DFT results

O$_2$ on Ni-terminated δ-Ni$_2$Si(100), axes b < a < c | rev-vdW-DF2 (remark: some starts fell apart, so it may be short-lived) | d$_{min}$(O–Ni), adsorbate O to surface Ni 1.79 Å | d$_{min}$(O–Si), adsorbate O to surface Si 1.70 Å | d(O–O) in the adsorbate 1.50 Å
O adatom on clean Ni(100), coverage 1.04 per nm² | rev-vdW-DF2 | d$_{min}$(O_ads-Ni_surf) 1.93 Å